According to r2SCAN, from the optical spectrum, ScCu3Al2 (space group P63/mmc) has a free-carrier plasma frequency ω_p of 4.73 eV.